First-principles data

compound & system & theory & remark & core-electron binding energy shift ΔCEBE of O 1s from the O mean in the defect-free film [eV] \\
\hline
melt-quenched amorphous InGaZnO$_4$ (quench rate 270 K/ps) & O atom (of a hydroxyl; neighbours In at 2.15 Å (which has 6 O), In at 2.23 Å (5 O); H at 0.963 Å; 0.96 Å from the defect) at interstitial H (charge -1; as a hydroxyl; nearest metals In at 2.7 Å, In at 2.8 Å, Ga at 3.2 Å, In at 3.5 Å and Zn at 3.5 Å) & r2SCAN ΔSCF & a learned potential made the glass; it may ionize in a larger cell; metals trap two of the electrons, and in HSE06 such forms are almost never as stable as charge +1; without the cell's charged background, about 0.2 eV higher per unit of positive charge & 0.59 \\